Calculated properties

r2SCAN run on Al2B24C (Pnn2), neutral B monovacancy, 4c site (0.08, 0.33, 0.66), under B-rich conditions (remark: Another defect let the crystal relax to a form that is 3 meV per atom lower, so the crystal may be unstable, though in a metal so small a gain may come from the sampling of k-points) finished: E_form = -3.77 eV